Calculations on Be3CdZn2Te6 in P3m1 with r2SCAN+D3(BJ)-ATM yield a formation energy of -0.43 eV atom⁻¹. Calculations on Ag4Zn2Al in No. 65 with PET-OMat-S (machine-learned potential) yield a formation energy of -0.02 eV atom⁻¹.